Q: What does time-dependent r2SCAN give for Tm₂Ir₉B₆ (P6/mmm)?
A: The main peak of electron energy loss by TDDFT is 24.7 eV.

Q: What does time-dependent r2SCAN give for double perovskite NaLa₂RuO₆?
A: The main peak of electron energy loss by TDDFT is 30.7 eV.

Q: What does time-dependent LDA give for Sc₂Fe₂Si₂C (C2/m)?
A: The main peak of electron energy loss by TDDFT is 18.9 eV.

Q: What does time-dependent r2SCAN give for Gd7Ir2Se2 (Imm2)?
A: The main peak of electron energy loss by TDDFT is 15.0 eV.

Task: estimate the time-dependent r2SCAN result for BaNiAl₄ (Pmma).
Answer: main peak of electron energy loss by TDDFT 13.0 eV

Q: What does time-dependent r2SCAN give for Sc₂OsAl (P4/mmm)?
A: The main peak of electron energy loss by TDDFT is 15.2 eV.

Task: estimate the time-dependent r2SCAN result for V2Si2O7 (Fd-3m).
Answer: main peak of electron energy loss by TDDFT 29.6 eV

Task: estimate the time-dependent r2SCAN result for Ir₂BrCl₅ (Cm).
Answer: main peak of electron energy loss by TDDFT 23.4 eV

Q: What does time-dependent r2SCAN give for GaCr4S8 (F-43m)?
A: The main peak of electron energy loss by TDDFT is 21.7 eV.

Task: estimate the time-dependent r2SCAN result for Cs₂Na₂IrO₄ (C2/m).
Answer: main peak of electron energy loss by TDDFT 23.8 eV

Task: estimate the time-dependent r2SCAN result for Sc5Si2Se2 (Cmce).
Answer: main peak of electron energy loss by TDDFT 17.5 eV

Q: What does time-dependent r2SCAN give for perovskite CaRhO₃?
A: The main peak of electron energy loss by TDDFT is 37.1 eV.

Task: estimate the time-dependent r2SCAN result for Sc5Ge3 (P63/mcm).
Answer: main peak of electron energy loss by TDDFT 15.9 eV

Q: What does time-dependent r2SCAN give for Ti2CN (R-3m)?
A: The main peak of electron energy loss by TDDFT is 24.5 eV.

Task: estimate the time-dependent r2SCAN result for Yb₂FeS₄ (Fd-3m).
Answer: main peak of electron energy loss by TDDFT 18.8 eV

Q: What does time-dependent r2SCAN give for GeMoO₄ (C2/m)?
A: The main peak of electron energy loss by TDDFT is 26.6 eV.

Q: What does time-dependent r2SCAN give for Mn2Fe5Al (P4/mmm)?
A: The main peak of electron energy loss by TDDFT is 22.8 eV.

Task: estimate the time-dependent r2SCAN result for MnNiAl (P6₃/mmc).
Answer: main peak of electron energy loss by TDDFT 19.4 eV

Q: What does time-dependent r2SCAN give for MnIrS4 (P21/c)?
A: The main peak of electron energy loss by TDDFT is 25.5 eV.

Q: What does time-dependent r2SCAN give for Si2BAs (I-42d)?
A: The main peak of electron energy loss by TDDFT is 18.8 eV.

Task: estimate the time-dependent r2SCAN result for FeIr5Al6 (Cmmm).
Answer: main peak of electron energy loss by TDDFT 24.4 eV

Task: estimate the time-dependent r2SCAN result for Mn₃FeCo₄ (P4/mmm).
Answer: main peak of electron energy loss by TDDFT 25.5 eV

Q: What does time-dependent r2SCAN give for post-perovskite CaIrO₃?
A: The main peak of electron energy loss by TDDFT is 37.0 eV.

Task: estimate the time-dependent LDA result for VOs (Pm-3m).
Answer: main peak of electron energy loss by TDDFT 27.1 eV